Computed values

r2SCAN+rVV10//rev-vdW-DF2 predicts that MoO(OH)Br2(ads) → MoOBr2(ads) + OH(ads) on Mo(111) (remark: the same calculation in rev-vdW-DF2 missed its lab check) has an activation barrier from the adsorbed reactant of 0.35 eV.
r2SCAN+rVV10//rev-vdW-DF2 gives the H-transfer step from adsorbed SiH2 to the Ru(10-11) surface, SiH2* → SiH* + H* (remark: the same calculation in rev-vdW-DF2 missed its lab check) an activation barrier from the adsorbed reactant of 0.06 eV.